When GeSiO4 in Pmn21 (+1.5% shear strain between [001] and [100]) is calculated with PBE+D3, the m_e* is 0.36 m₀. When PdNa2C2 in P-3m1 (+1% biaxial strain in the (0001) plane) is calculated with GGA-PBE, the m_e* is 0.23 m₀.